{"compound": "orthorhombic CaMg14NiO16", "space_group": "Pmmm", "method": "r2SCAN+U", "spacing between the uppermost valence band and the next one of like spin [eV]": 0.37}
{"compound": "Sr3Co2IrO9", "space_group": "C2", "method": "r2SCAN+U", "spacing between the uppermost valence band and the next one of like spin [eV]": 0.00}
{"compound": "VO2", "space_group": "P4/ncc", "method": "r2SCAN+U", "spacing between the uppermost valence band and the next one of like spin [eV]": 0.00}
{"compound": "monoclinic RbGdTe2O8", "space_group": "C2/c", "method": "r2SCAN", "spacing between the uppermost valence band and the next one of like spin [eV]": 0.02}
{"compound": "rhombohedral ZnMnSe2", "space_group": "R3m", "method": "r2SCAN", "spacing between the uppermost valence band and the next one of like spin [eV]": 0.19}
{"compound": "tetragonal Nb4O5", "space_group": "P4_2/nmc", "method": "r2SCAN", "spacing between the uppermost valence band and the next one of like spin [eV]": 0.00}
{"compound": "Rb2TcBr5F", "space_group": "I4mm", "method": "r2SCAN+rVV10", "spacing between the uppermost valence band and the next one of like spin [eV]": 0.01}
{"compound": "ErCu3Fe4O12", "space_group": "Im-3", "method": "r2SCAN+U", "spacing between the uppermost valence band and the next one of like spin [eV]": 0.00}